First-principles data

L12 Co3Al
functional: PET-OMat-S (machine-learned potential)
shear modulus (Hill average): 43.21 GPa
Young's modulus (Hill average): 119.6 GPa
energy of mixing from Al and Co in the Fm-3m structure: -194.0 meV/atom
Poisson's ratio (Hill average): 0.384
longitudinal speed of sound in a polycrystal: 5.552 km/s
transverse speed of sound in a polycrystal: 2.413 km/s